Relaxed structures from a DFT study of interstitial N in MgZn7Se8 (F-43m)

They can include metastable forms and reference structures, such as a clean host or a free molecule. Learned potentials proposed many of the starting structures, and made any amorphous part.

A periodic cell (Mg4NSe32Zn28, charge -3), relaxed in r2SCAN with forces of up to 0.10 eV/Å left:
65
Lattice="0 11.4043 0 -11.4043 0 0 0 0 11.4043" pbc="T T T"
Mg -0.268 0.27 0.267
Zn -2.538 2.524 0.308
Se -9.672 1.434 1.44
Se -4.56 1.424 1.416
N -1.417 1.419 1.416
Se -7.154 4.323 1.45
Se -1.426 4.555 1.425
Se -9.906 7.122 1.43
Se -1.424 9.672 1.423
Se -7.127 9.907 1.428
Se -4.314 7.156 1.455
Zn -2.528 0.303 2.529
Zn -0.307 2.528 2.534
Zn -5.795 2.867 2.859
Zn -8.582 5.663 2.901
Zn -2.866 5.787 2.866
Zn -11.382 8.464 2.866
Zn -5.662 8.587 2.895
Zn -8.469 11.379 2.872
Se -4.142 10.017 4.141
Se -10.001 4.163 4.168
Se -7.152 1.456 4.314
Se -4.273 4.274 4.273
Se -7.126 7.136 4.29
Se -1.454 7.157 4.312
Se -9.977 9.977 4.284
Se -1.419 1.425 4.559
Mg -5.652 11.346 5.649
Zn -8.584 2.894 5.668
Mg -11.343 5.669 5.662
Zn -5.693 5.69 5.691
Zn -8.561 8.559 5.709
Zn -2.895 8.586 5.659
Zn -2.865 2.862 5.797
Zn -11.392 11.391 5.803
Se -9.904 1.428 7.126
Se -7.132 4.296 7.13
Se -1.454 4.323 7.15
Se -4.291 7.134 7.124
Se -1.43 9.905 7.126
Se -4.322 1.454 7.155
Se -9.944 7.17 7.176
Se -7.163 9.952 7.161
Zn -11.388 2.869 8.462
Zn -2.871 11.381 8.466
Zn -5.672 2.895 8.586
Zn -8.573 5.692 8.572
Zn -2.902 5.662 8.581
Zn -11.383 8.593 8.603
Zn -5.709 8.56 8.557
Zn -8.599 11.373 8.597
Se -1.439 1.435 9.67
Se -7.131 1.43 9.904
Se -1.435 7.123 9.904
Se -7.175 7.17 9.941
Se -4.169 4.163 10
Se -9.988 4.277 9.984
Se -10.038 10.035 10.037
Se -4.285 9.977 9.973
Mg -5.662 5.669 11.343
Zn -8.469 2.869 11.386
Zn -11.398 5.797 11.394
Zn -2.868 8.465 11.383
Zn -8.603 8.593 11.381
Zn -5.804 11.392 11.389

A periodic cell (Mg4NSe32Zn28, charge -1), relaxed in r2SCAN with forces of up to 0.22 eV/Å left:
65
Lattice="0 11.4043 0 -11.4043 0 0 0 0 11.4043" pbc="T T T"
Mg -0.103 0.094 0.011
Zn -9.069 8.734 0.208
Se -4.306 1.394 1.348
Se -7.121 4.313 1.327
Se -9.953 1.501 1.432
Se -1.437 4.26 1.377
Se -4.264 7.083 1.378
Se -1.509 9.949 1.428
Se -10.171 7.076 1.519
Se -7.202 10.117 1.539
Zn -5.707 2.876 2.737
Zn -5.733 8.519 2.735
Zn -2.895 0.008 2.817
Zn -0.013 2.879 2.823
Zn -8.521 5.704 2.774
Zn -2.846 5.726 2.785
Zn -8.596 0.113 2.929
Zn -0.107 8.592 2.896
Se -1.428 1.423 4.225
Se -7.126 1.52 4.241
Se -4.245 4.24 4.183
Se -9.925 4.253 4.195
Se -7.132 7.123 4.229
Se -4.274 9.922 4.18
Se -1.47 7.139 4.255
Se -10.01 9.999 4.267
Zn -5.676 5.644 5.602
Zn -2.857 8.584 5.644
Zn -0.015 0.028 5.696
Zn -2.86 2.825 5.663
Zn -8.547 2.873 5.682
Mg -11.346 5.717 5.698
Zn -8.579 8.551 5.669
Mg -5.725 11.355 5.684
Se -4.184 7.042 6.978
Se -9.942 1.412 7.104
Se -4.23 1.417 7.113
Se -1.418 4.209 7.095
Se -7.092 4.258 7.057
Se -1.43 9.981 7.079
Se -9.893 7.159 7.194
Se -7.159 9.868 7.166
Zn -5.844 8.139 8.38
Zn -5.688 2.821 8.489
Zn -11.331 2.885 8.524
Zn -2.827 5.648 8.49
Zn -0.051 8.52 8.506
Zn -8.264 5.859 8.587
Zn -8.527 11.356 8.564
Zn -2.85 11.375 8.562
N -6.739 6.707 9.389
Se -4.285 9.915 9.848
Se -7.124 1.415 9.948
Se -1.472 1.529 9.88
Se -4.23 4.212 9.876
Se -9.895 4.362 9.906
Se -1.459 7.113 9.939
Se -10.129 10.047 9.896
Se -7.026 8.061 10.799
Mg -5.84 5.82 11.023
Zn -0.032 5.664 11.328
Zn -5.722 11.289 11.323
Zn -2.889 2.849 11.37
Zn -8.554 2.884 11.361
Zn -2.929 8.55 11.364

A periodic cell (Mg4NSe32Zn28, charge +1, atomic moments summing to 1.4 μB), relaxed in r2SCAN with forces of up to 0.24 eV/Å left:
65
Lattice="0 11.4043 0 -11.4043 0 0 0 0 11.4043" pbc="T T T"
Zn -0.006 5.728 0.028
Zn -8.586 8.576 0.004
Mg -0.171 0.112 0.084
Se -9.208 1.289 1.319
Se -4.248 1.42 1.423
Se -1.49 4.324 1.395
Se -9.97 7.133 1.436
Se -7.033 9.909 1.413
N -10.932 1.55 1.469
Se -7.102 4.277 1.46
Se -4.207 7.163 1.463
Se -1.486 9.925 1.5
Zn -5.654 2.833 2.841
Zn -0.214 2.835 2.832
Zn -8.579 5.678 2.851
Zn -2.861 5.72 2.884
Zn -5.661 8.478 2.888
Zn -0.017 8.524 2.852
Zn -2.886 11.362 2.891
Zn -8.264 11.085 3.129
Se -9.979 4.144 4.148
Se -1.479 1.39 4.321
Se -7.108 1.46 4.278
Se -4.282 4.28 4.283
Se -7.152 7.103 4.281
Se -1.447 7.151 4.263
Se -9.999 9.949 4.309
Se -4.258 9.908 4.281
Zn -0.009 0.012 5.737
Zn -8.584 2.839 5.689
Zn -2.85 2.885 5.723
Mg -11.356 5.675 5.665
Zn -5.716 5.697 5.712
Zn -8.553 8.519 5.737
Zn -2.836 8.532 5.733
Mg -5.677 11.381 5.76
Se -9.973 1.426 7.133
Se -7.158 4.277 7.107
Se -1.436 4.269 7.144
Se -4.286 7.125 7.13
Se -1.41 9.971 7.138
Se -4.213 1.465 7.151
Se -9.971 7.174 7.176
Se -7.186 9.938 7.183
Zn -0.016 2.847 8.523
Zn -5.663 2.884 8.482
Zn -8.561 5.728 8.528
Zn -2.829 5.723 8.538
Zn -2.854 11.385 8.535
Zn -5.716 8.537 8.556
Zn -11.386 8.592 8.605
Zn -8.581 11.389 8.572
Se -7.035 1.407 9.903
Se -1.509 1.502 9.9
Se -4.259 4.28 9.907
Se -7.201 7.183 9.946
Se -9.997 4.297 9.96
Se -1.408 7.131 9.976
Se -9.996 10.045 10.044
Se -4.263 9.961 9.967
Zn -8.274 3.1 11.115
Zn -2.89 2.884 11.369
Mg -5.676 5.765 11.379
Zn -2.83 8.544 11.394
Zn -5.638 11.398 11.401

A periodic cell (Mg4NSe32Zn28, charge -2, atomic moments summing to 0.7 μB), relaxed in r2SCAN with forces of up to 0.18 eV/Å left:
65
Lattice="0 11.4043 0 -11.4043 0 0 0 0 11.4043" pbc="T T T"
Mg -0.17 0.161 0.335
Zn -2.616 2.607 0.377
Se -4.546 1.432 1.418
N -1.423 1.365 1.411
Se -9.671 1.451 1.445
Se -7.14 4.316 1.447
Se -1.426 4.534 1.44
Se -9.92 7.108 1.43
Se -1.427 9.63 1.422
Se -7.127 9.93 1.434
Se -4.31 7.136 1.456
Zn -2.612 0.182 2.464
Zn -0.221 2.601 2.472
Zn -5.804 2.866 2.885
Zn -8.578 5.652 2.903
Zn -2.874 5.791 2.899
Zn -11.383 8.434 2.892
Zn -5.651 8.59 2.894
Zn -8.456 11.389 2.905
Se -4.135 10.044 4.122
Se -10.015 4.156 4.159
Se -4.291 4.282 4.269
Se -7.122 7.141 4.276
Se -9.974 9.976 4.272
Se -1.419 1.429 4.353
Se -7.151 1.461 4.357
Se -1.451 7.142 4.353
Zn -11.393 0.013 5.711
Zn -8.611 2.9 5.688
Zn -2.849 2.866 5.694
Mg -11.337 5.644 5.688
Zn -5.711 5.714 5.713
Zn -8.546 8.558 5.714
Zn -2.89 8.624 5.66
Mg -5.623 11.357 5.671
Se -9.977 1.438 7.134
Se -4.248 1.467 7.14
Se -7.132 4.288 7.132
Se -1.453 4.259 7.146
Se -4.273 7.15 7.116
Se -1.429 9.982 7.119
Se -9.958 7.186 7.171
Se -7.164 9.977 7.156
Zn -5.717 8.562 8.538
Zn -2.868 11.402 8.534
Zn -0.035 2.84 8.551
Zn -5.645 2.896 8.564
Zn -2.902 5.644 8.56
Zn -8.567 5.713 8.557
Zn -11.39 8.625 8.592
Zn -8.624 11.382 8.588
Se -7.125 1.434 9.884
Se -1.456 1.421 9.874
Se -1.43 7.114 9.886
Se -7.176 7.183 9.945
Se -4.163 4.16 10.009
Se -9.98 4.275 9.975
Se -4.286 9.973 9.98
Se -10.053 10.053 10.06
Mg -5.667 5.673 11.329
Zn -8.453 2.88 11.365
Zn -11.393 5.782 11.371
Zn -2.882 8.436 11.362
Zn -8.605 8.597 11.388
Zn -5.8 11.392 11.366

A periodic cell (Mg4NSe32Zn28, atomic moments summing to 0.7 μB), relaxed in r2SCAN with forces of up to 0.11 eV/Å left:
65
Lattice="0 11.4043 0 -11.4043 0 0 0 0 11.4043" pbc="T T T"
Zn -0.016 5.71 0.026
Mg -0.095 0.118 0.099
Se -9.304 1.091 1.144
Se -4.261 1.424 1.428
Se -1.501 4.341 1.412
Se -9.971 7.134 1.426
Se -7.039 9.915 1.42
N -11.05 1.567 1.483
Se -7.095 4.3 1.485
Se -4.213 7.173 1.452
Se -1.47 9.918 1.487
Zn -0.148 2.842 2.824
Zn -5.665 2.85 2.857
Zn -8.576 5.698 2.86
Zn -2.866 5.735 2.876
Zn -11.399 8.539 2.856
Zn -5.661 8.503 2.873
Zn -2.855 11.378 2.881
Zn -8.317 11.267 3.034
Se -9.955 4.154 4.162
Se -1.479 1.416 4.33
Se -7.088 1.489 4.315
Se -4.274 4.297 4.294
Se -7.14 7.123 4.28
Se -1.44 7.159 4.26
Se -4.245 9.919 4.272
Se -9.97 9.989 4.284
Mg -11.369 5.653 5.646
Zn -0.01 0.021 5.719
Zn -8.576 2.851 5.716
Zn -2.849 2.882 5.729
Zn -5.722 5.706 5.717
Zn -8.561 8.539 5.723
Zn -2.837 8.535 5.724
Mg -5.672 11.382 5.758
Se -9.975 1.428 7.141
Se -7.149 4.289 7.133
Se -9.956 7.129 7.138
Se -4.286 7.131 7.134
Se -1.409 9.967 7.12
Se -4.205 1.46 7.159
Se -1.428 4.261 7.159
Se -7.186 9.942 7.183
Zn -5.659 2.876 8.496
Zn -2.828 5.718 8.537
Zn -11.383 8.541 8.541
Zn -2.831 11.388 8.538
Zn -0.005 2.841 8.561
Zn -8.579 5.707 8.572
Zn -5.721 8.547 8.564
Zn -8.587 11.387 8.596
Se -7.034 1.422 9.901
Se -1.5 1.484 9.914
Se -4.249 4.277 9.914
Se -9.975 4.263 10.01
Se -1.409 7.125 9.967
Se -7.196 7.181 9.951
Se -10.031 9.967 9.963
Se -4.257 9.966 9.964
Zn -8.325 2.986 11.288
Zn -2.873 2.878 11.384
Mg -5.68 5.755 11.383
Zn -2.82 8.549 11.392
Zn -8.592 8.596 11.396
Zn -5.663 11.398 11.396

A periodic cell (Mg4NSe32Zn28, charge +3), relaxed in r2SCAN with forces of up to 0.42 eV/Å left:
65
Lattice="0 11.4043 0 -11.4043 0 0 0 0 11.4043" pbc="T T T"
Mg -5.776 5.679 0.043
Zn -11.372 5.755 0.049
Zn -8.546 8.555 0.04
Zn -5.674 0.125 0.051
Zn -8.771 2.831 0.145
Se -10.264 0.101 1.149
N -10.185 1.789 1.286
Se -4.237 1.505 1.449
Se -1.412 4.328 1.397
Se -7.045 9.991 1.429
Se -7.239 4.204 1.499
Se -4.269 7.144 1.534
Se -9.95 7.172 1.464
Se -1.186 10.246 1.478
Zn -11.314 2.867 2.664
Zn -2.805 0.192 2.918
Zn -5.675 2.903 2.86
Zn -8.511 5.741 2.909
Zn -2.787 5.705 2.889
Zn -11.352 8.543 2.899
Zn -5.649 8.588 2.938
Zn -8.173 11.089 3.238
Se -9.927 4.22 4.177
Se -4.156 10.031 4.231
Se -7.136 1.521 4.28
Se -1.318 1.554 4.264
Se -4.275 4.355 4.276
Se -7.101 7.191 4.321
Se -1.448 7.236 4.261
Se -9.976 9.993 4.379
Mg -5.656 0.044 5.731
Zn -11.368 0.136 5.743
Zn -8.567 2.916 5.735
Zn -2.803 2.983 5.676
Mg -11.37 5.703 5.651
Zn -5.681 5.75 5.745
Zn -2.846 8.61 5.735
Zn -8.47 8.585 5.796
Se -4.307 1.654 7.109
Se -7.141 4.35 7.147
Se -9.955 1.507 7.17
Se -1.432 4.326 7.189
Se -9.882 7.154 7.174
Se -4.257 7.21 7.154
Se -7.144 10.035 7.24
Se -1.421 10.114 7.201
Zn -0.042 8.454 8.338
Zn -2.914 0.365 8.472
Zn -2.877 5.74 8.543
Zn -8.507 0.153 8.59
Zn -0.011 2.897 8.572
Zn -5.757 2.962 8.626
Zn -8.516 5.705 8.649
Zn -5.682 8.604 8.57
Se -1.403 1.478 10.001
Se -10.011 4.316 10.022
Se -4.231 4.318 9.975
Se -7.144 7.239 9.977
Se -1.398 7.262 10.011
Se -4.198 10.122 9.977
Se -7.171 1.521 10.1
Se -9.957 10.152 10.1
Mg -1.206 10.324 10.23
Zn -3.177 8.349 11.267
Zn -2.845 2.893 11.392

A periodic cell (Mg4NSe32Zn28, charge +2, atomic moments summing to 0.7 μB), relaxed in r2SCAN with forces of up to 0.31 eV/Å left:
65
Lattice="0 11.4043 0 -11.4043 0 0 0 0 11.4043" pbc="T T T"
Zn -2.858 2.883 0.01
Mg -5.757 5.67 0.031
Zn -0.017 5.77 0.038
Zn -5.732 0.102 0.069
Zn -8.778 2.897 0.185
Se -10.222 0.34 1.184
N -10.184 2.062 1.431
Se -1.455 4.355 1.406
Se -7.098 9.958 1.414
Se -4.257 1.487 1.457
Se -7.22 4.241 1.508
Se -9.965 7.167 1.457
Se -4.269 7.159 1.505
Se -0.993 10.415 1.578
Zn -11.348 2.983 2.764
Zn -5.713 2.889 2.872
Zn -2.829 5.716 2.89
Zn -8.515 5.766 2.91
Zn -11.296 8.579 2.934
Zn -5.659 8.616 2.897
Zn -2.78 0.242 2.955
Zn -8.386 11.122 3.101
Se -7.214 1.484 4.215
Se -9.914 4.28 4.235
Se -1.465 7.251 4.225
Se -4.141 10.037 4.2
Se -1.316 1.585 4.33
Se -4.284 4.324 4.287
Se -7.068 7.192 4.308
Se -9.958 9.944 4.468
Mg -0.028 5.713 5.645
Mg -5.685 0.044 5.659
Zn -8.566 2.892 5.73
Zn -2.834 2.962 5.733
Zn -5.686 5.736 5.743
Zn -2.84 8.621 5.732
Zn -11.378 0.104 5.772
Zn -8.445 8.545 5.82
Se -4.319 1.584 7.125
Se -7.117 4.297 7.141
Se -9.874 7.064 7.109
Se -4.25 7.196 7.143
Se -9.953 1.495 7.179
Se -1.443 4.313 7.207
Se -7.102 10.024 7.21
Se -1.414 10.066 7.186
Zn -11.272 8.5 8.357
Zn -2.895 0.246 8.461
Zn -8.532 0.071 8.585
Zn -11.398 2.892 8.583
Zn -5.77 2.895 8.643
Zn -8.517 5.676 8.607
Zn -2.873 5.739 8.558
Zn -5.677 8.598 8.563
Se -9.924 9.881 9.848
Se -7.127 7.192 9.947
Se -1.433 1.482 9.977
Se -10.017 4.334 10.028
Se -4.239 4.283 9.967
Se -1.389 7.266 9.972
Se -4.233 10.122 9.992
Se -7.23 1.497 10.113
Mg -0.952 10.426 10.374
Zn -3.209 8.296 11.156
Zn -8.562 8.518 11.391

A periodic cell (Mg4NSe32Zn28, charge +1, atomic moments summing to 1.4 μB), relaxed in r2SCAN with forces of up to 0.22 eV/Å left:
65
Lattice="0 11.4043 0 -11.4043 0 0 0 0 11.4043" pbc="T T T"
Zn -8.564 2.822 0.001
Zn -11.157 5.437 0.306
Zn -3.157 8.828 0.311
Se -9.982 1.442 1.432
Se -4.311 1.456 1.395
Se -7.167 4.24 1.426
Se -7.193 9.986 1.386
Se -1.475 4.23 1.492
Se -9.941 7.142 1.528
Se -4.331 7.142 1.534
Se -1.482 10.03 1.547
Zn -8.587 0.009 2.835
Zn -5.737 2.85 2.841
Zn -2.918 0.086 2.89
Zn -0.009 2.792 2.883
Zn -8.506 5.665 2.891
Zn -2.886 5.7 2.911
Zn -5.815 8.584 2.866
Zn -0.039 8.561 2.909
Se -7.195 1.462 4.227
Se -9.932 4.2 4.217
Se -4.322 9.986 4.204
Se -1.463 1.44 4.301
Se -4.314 4.263 4.287
Se -7.151 7.129 4.301
Se -1.503 7.174 4.264
Se -9.995 9.993 4.278
Mg -11.401 5.667 5.634
Mg -5.751 0.021 5.716
Zn -0.015 0.021 5.687
Zn -8.568 2.828 5.721
Zn -2.894 2.843 5.717
Zn -5.745 5.68 5.705
Zn -8.567 8.582 5.697
Zn -2.944 8.597 5.651
Se -10.001 1.417 7.133
Se -1.437 4.212 7.11
Se -7.157 4.276 7.143
Se -9.933 7.116 7.089
Se -4.348 7.172 7.07
Se -1.51 10.028 7.057
Se -4.28 1.474 7.179
Se -7.193 9.95 7.179
Zn -2.832 5.755 8.337
Zn -0.108 8.48 8.289
Zn -0.035 2.821 8.548
Zn -2.883 0.027 8.556
Zn -5.703 2.89 8.577
Zn -8.574 5.713 8.559
Zn -5.754 8.536 8.559
Zn -8.619 11.371 8.572
N -1.485 7.127 8.981
Se -1.494 1.463 9.944
Se -4.172 4.342 9.883
Se -10.071 9.849 9.869
Se -7.16 1.431 9.958
Se -9.995 4.264 9.971
Se -7.203 7.165 9.951
Se -4.319 9.994 9.971
Se -1.293 7.283 10.721
Zn -5.759 0.029 11.399
Zn -2.892 2.871 11.37
Mg -5.71 5.7 11.366
Zn -8.628 8.553 11.373
Mg -0.026 11.38 11.363

A periodic cell (Mg4NSe32Zn28, charge -1), relaxed in r2SCAN with forces of up to 0.23 eV/Å left:
65
Lattice="0 11.4043 0 -11.4043 0 0 0 0 11.4043" pbc="T T T"
Zn -5.716 0.007 0.005
Zn -2.818 2.805 0.041
Zn -11.368 5.64 0.031
Zn -8.582 8.534 0.007
Mg -5.778 5.742 0.095
Zn -2.874 8.607 0.097
Se -9.896 1.41 1.416
Se -4.274 1.395 1.43
Se -1.403 4.244 1.447
Se -9.95 7.089 1.434
Se -7.111 9.941 1.417
Se -7.207 4.197 1.452
Se -4.227 7.15 1.508
Se -1.428 9.986 1.455
Zn -11.339 2.805 2.824
Zn -5.667 2.881 2.849
Zn -0.009 8.516 2.826
Zn -2.874 11.361 2.85
Zn -8.532 5.673 2.873
Zn -2.841 5.666 2.923
Zn -5.705 8.527 2.891
Zn -8.518 11.369 2.852
Se -1.324 1.289 4.182
Se -7.106 1.421 4.22
Se -9.893 4.19 4.217
Se -1.362 7.106 4.24
Se -9.918 9.894 4.242
Se -4.197 4.164 4.292
Se -7.085 7.062 4.3
Se -4.212 9.899 4.263
Mg -5.626 0.013 5.719
Zn -8.516 2.792 5.677
Zn -5.583 5.631 5.717
Zn -8.56 8.445 5.713
Zn -2.812 8.444 5.717
Zn -11.336 11.302 5.668
Mg -0.086 5.353 5.82
Zn -2.375 2.683 5.868
N -0.954 3.715 6.738
Se -2.314 5.117 7.016
Se -9.939 1.357 7.078
Se -7.105 4.256 7.115
Se -9.997 7.045 7.129
Se -1.412 9.943 7.125
Se -7.192 9.962 7.114
Se -4.135 1.494 7.155
Se -4.4 7.25 7.197
Zn -0.106 2.901 8.262
Zn -5.652 2.866 8.526
Zn -0.004 8.484 8.519
Zn -8.562 11.381 8.536
Zn -8.572 5.662 8.55
Zn -5.804 8.639 8.592
Zn -2.832 11.387 8.577
Zn -3.036 5.896 9.052
Se -7.108 1.414 9.935
Se -1.437 1.523 9.879
Se -10.047 4.226 9.9
Se -7.196 7.152 9.948
Se -9.949 9.911 9.919
Se -4.281 9.985 10
Se -4.345 4.203 10.125
Se -1.379 7.221 10.152
Mg 0 0.025 11.334
Zn -8.58 2.836 11.329

A periodic cell (Mg4NSe32Zn28, charge +1, atomic moments summing to 1.4 μB), relaxed in r2SCAN with forces of up to 0.19 eV/Å left:
65
Lattice="0 11.4043 0 -11.4043 0 0 0 0 11.4043" pbc="T T T"
Zn -11.364 5.67 0.011
Mg -5.664 5.698 0.036
Zn -8.523 8.533 0.008
Zn -2.807 8.555 0.024
Se -9.909 1.42 1.435
Se -4.205 1.392 1.385
Se -7.143 4.224 1.425
Se -1.387 4.248 1.408
Se -9.945 7.104 1.419
Se -7.079 9.951 1.413
Se -4.165 7.134 1.473
Se -1.381 9.914 1.452
Zn -5.71 2.794 2.745
Zn -11.355 2.828 2.805
Zn -8.517 5.681 2.825
Zn -5.66 8.52 2.831
Zn -2.804 11.346 2.811
Zn -8.522 11.362 2.827
Zn -2.774 5.671 2.865
Zn -11.366 8.49 2.88
Se -7.094 1.406 4.195
Se -1.365 1.385 4.233
Se -9.862 4.171 4.193
Se -4.333 4.261 4.18
Se -7.103 7.114 4.248
Se -4.176 9.895 4.214
Se -1.358 7.044 4.324
Se -9.947 9.956 4.261
Zn -3.104 2.563 5.386
Zn -8.478 2.788 5.66
Zn -5.731 5.675 5.684
Zn -8.515 8.545 5.676
Zn -2.785 8.511 5.675
Mg -5.673 11.326 5.662
Zn -11.364 11.359 5.701
Mg -11.174 5.586 5.78
Se -2.134 4.425 6.937
Se -9.886 1.363 7.077
Se -7.116 4.261 7.118
Se -4.329 7.182 7.096
Se -1.387 9.949 7.106
Se -4.251 1.407 7.157
N -0.424 4.169 7.187
Se -9.86 7.178 7.191
Se -7.141 9.934 7.151
Zn -5.73 2.826 8.532
Zn -11.155 2.854 8.523
Zn -11.361 8.557 8.534
Zn -2.776 11.383 8.532
Zn -8.475 5.725 8.582
Zn -5.705 8.6 8.581
Zn -8.516 11.366 8.561
Zn -3.103 5.969 8.794
Se -1.379 1.53 9.828
Se -9.912 9.924 9.945
Se -7.093 1.392 9.977
Se -4.251 4.2 9.952
Se -9.884 4.299 10.005
Se -1.373 7.128 9.979
Se -7.092 7.165 9.972
Se -4.201 9.978 9.967
Mg -11.39 0.014 11.349
Zn -8.516 2.812 11.403
Zn -2.782 2.82 11.373
Zn -5.659 11.369 11.395

A periodic cell (Mg4NSe32Zn28, charge -1), relaxed in r2SCAN with forces of up to 0.27 eV/Å left:
65
Lattice="0 11.4043 0 -11.4043 0 0 0 0 11.4043" pbc="T T T"
Zn -8.541 2.805 0.024
Zn -2.819 2.777 0.024
Mg -5.637 5.716 0.012
Mg -0.137 11.041 0.098
Zn -2.571 8.588 0.165
N -1.042 9.41 0.986
Se -9.891 6.988 1.339
Se -9.952 1.395 1.374
Se -4.455 1.514 1.395
Se -1.427 4.239 1.428
Se -7.163 4.274 1.436
Se -7.153 9.945 1.417
Se -4.185 7.207 1.466
Se -1.329 10.827 2.333
Zn -0.142 8.4 2.415
Zn -0.017 2.74 2.82
Zn -5.747 8.509 2.835
Zn -5.804 2.904 2.886
Zn -8.555 5.655 2.878
Zn -2.871 5.672 2.863
Zn -8.635 11.366 2.852
Zn -3.358 0.211 3.077
Se -7.215 1.442 4.239
Se -9.967 4.193 4.222
Se -1.45 7.188 4.154
Se -10.006 9.86 4.209
Se -4.306 4.276 4.299
Se -7.137 7.091 4.285
Se -1.496 1.556 4.416
Se -4.419 9.895 4.363
Mg -0.022 5.698 5.644
Zn -0.033 11.333 5.594
Zn -8.598 2.82 5.717
Zn -5.715 5.702 5.733
Zn -8.56 8.573 5.677
Zn -2.822 8.551 5.669
Mg -5.804 0.028 5.789
Zn -2.892 2.938 5.82
Se -10.011 1.354 7.096
Se -7.128 4.235 7.123
Se -9.933 7.117 7.118
Se -4.24 7.112 7.121
Se -1.426 9.957 7.119
Se -4.25 1.444 7.202
Se -1.421 4.258 7.219
Se -7.171 9.895 7.221
Zn -8.56 5.666 8.532
Zn -11.385 8.494 8.524
Zn -0.013 2.742 8.576
Zn -5.714 2.827 8.586
Zn -2.841 5.685 8.586
Zn -5.635 8.537 8.588
Zn -8.59 11.373 8.553
Zn -2.856 11.364 8.588
Se -9.951 4.193 9.935
Se -7.122 7.108 9.911
Se -9.926 9.882 9.914
Se -1.432 1.343 10.01
Se -7.141 1.386 9.961
Se -4.221 4.199 9.963
Se -1.384 7.07 9.959
Se -4.2 9.92 10.061
Zn -11.381 5.602 11.348
Zn -8.529 8.498 11.361
Zn -5.735 11.337 11.373

A periodic cell (Mg8NSe64Zn56, charge -1), relaxed in r2SCAN:
129
Lattice="-11.4043 0 11.4043 0 11.4043 11.4043 -11.4043 11.4043 0" pbc="T T T"
Zn -2.871 2.87 0.016
Mg -0.107 0.09 0.069
Zn -2.898 0.032 2.883
Zn -0.02 2.884 2.878
Zn -11.508 8.591 2.951
Zn -8.599 11.501 2.964
Se -4.281 4.281 4.274
Se -7.141 7.123 4.259
Se -10.013 9.998 4.322
Se -12.85 12.847 4.294
Zn -2.875 2.867 5.724
Zn -5.728 5.688 5.685
Zn -8.562 8.543 5.693
Zn -2.871 8.539 5.678
Zn -14.246 8.579 5.694
Zn -11.427 11.434 5.739
Mg -5.7 11.362 5.676
Zn -8.555 14.282 5.725
Se -7.144 4.252 7.118
Se -4.301 7.116 7.116
Se -12.832 9.986 7.141
Se -9.946 7.141 7.152
Se -7.172 9.937 7.159
Se -15.651 12.852 7.173
Se -9.981 12.853 7.151
Se -12.866 15.659 7.175
Zn -5.726 2.822 8.549
Zn -8.56 5.682 8.542
Zn -2.885 5.692 8.548
Zn -11.411 8.536 8.542
Zn -5.715 8.544 8.547
Zn -0.038 8.536 8.538
Zn -2.857 11.392 8.543
Zn -14.267 11.386 8.608
Zn -8.551 11.414 8.556
Zn -11.365 14.323 8.591
Se -7.169 7.145 9.938
Se -15.699 9.897 9.892
Se -9.944 9.935 9.934
Se -12.839 12.883 9.941
Se -15.672 15.627 9.942
Se -9.973 4.247 9.967
Se -12.827 7.102 9.956
Se -4.293 9.976 9.974
Se -18.541 12.79 9.985
Se -7.125 12.841 9.97
Se -9.902 15.776 9.96
Se -12.871 18.525 9.981
Se -18.422 8.029 10.833
Zn -11.408 5.688 11.383
Mg -5.709 5.692 11.401
Zn -14.3 8.544 11.382
Zn -8.557 8.547 11.396
Zn -2.876 8.561 11.412
Zn -17.127 11.276 11.366
Mg -11.405 11.396 11.396
Zn -5.714 11.416 11.4
Zn -19.955 14.233 11.402
Zn -14.276 14.223 11.394
Zn -8.558 14.291 11.399
Zn -11.435 17.082 11.381
Zn -9.047 20.165 11.653
Se -12.83 4.281 12.835
Se -15.652 7.082 12.812
Se -9.974 7.11 12.817
Se -12.863 9.921 12.841
Se -7.13 9.97 12.823
Se -15.695 12.771 12.787
Se -4.303 12.844 12.836
Se -9.934 12.858 12.847
Se -12.847 15.647 12.813
Se -7.134 15.718 12.78
Se -21.373 12.896 12.896
Se -18.566 15.633 12.859
Se -15.662 18.558 12.866
Se -12.922 21.366 12.9
Se -18.608 10.1 12.978
Se -10.171 18.503 12.962
Zn -14.254 5.731 14.248
Zn -17.123 8.514 14.164
Zn -11.413 8.537 14.239
Zn -14.267 11.376 14.231
Zn -17.097 14.209 14.212
Zn -11.407 14.237 14.237
Zn -5.734 14.31 14.224
Zn -14.258 17.09 14.235
Zn -8.542 17.11 14.215
Zn -5.714 8.55 14.265
Zn -8.546 11.409 14.252
Zn -19.951 17.103 14.259
Se -15.66 9.905 15.609
Se -7.149 12.862 15.643
Se -15.655 15.619 15.629
Se -9.938 15.629 15.619
Se -12.838 7.148 15.67
Se -9.973 9.963 15.661
Se -12.824 12.795 15.652
Se -18.546 12.903 15.697
Se -21.355 15.67 15.669
Se -18.53 18.519 15.689
Se -12.901 18.53 15.681
Se -15.68 21.359 15.666
Zn -8.568 8.559 17.123
Zn -11.405 11.382 17.09
Zn -14.243 14.217 17.086
Zn -8.571 14.232 17.089
Zn -17.071 17.042 17.057
Mg -11.388 17.08 17.089
Mg -22.769 17.135 17.172
Mg -17.143 22.785 17.159
Se -15.58 18.442 18.425
Se -12.85 9.963 18.509
Se -15.643 12.825 18.532
Se -9.961 12.78 18.525
Se -12.821 15.59 18.532
Se -18.493 15.654 18.499
Se -21.29 18.565 18.649
Se -18.551 21.263 18.624
Zn -17.229 19.541 19.841
Zn -11.386 14.21 19.947
Zn -17.076 14.25 19.927
Zn -14.219 17.042 19.928
Zn -19.661 17.253 20.033
Zn -19.953 22.744 19.987
N -18.126 18.093 20.837
Se -12.91 12.885 21.338
Se -15.621 15.619 21.329
Se -21.546 21.463 21.35
Mg -17.231 17.218 22.483
